Simulation summary

- Ca3Si9B36C (R3m, No. 160), free carriers (electrons): HSE06 + SOC Seebeck coefficient at 600 K (doping 1e+18 per cm³) -551 μV/K, Seebeck coefficient at 600 K (doping 1e+19 per cm³) -353 μV/K, Seebeck coefficient at 600 K (doping 1e+20 per cm³) -164 μV/K, Seebeck coefficient at 600 K (doping 1e+21 per cm³) -49 μV/K